Mo(110), with half a layer of O in threefold hollows (2×1), surface Mo atom (bonded to O and 10 Mo, and to O of the adsorbate; 1.1 Å below the adsorbate-free surface's top heavy atom) beside intact adsorbed tBuCOOH, coverage 0.89 per nm²; PBEsol ΔSCF on r2SCAN+rVV10 geometries (remark: its lab check passed, but had no case like this); Mo 3d5/2 BE (vs. E_F, one-point calibration to experiment) 228.15 eV; ΔE_B(Mo 3d5/2) relative to the substrate line 0.26 eV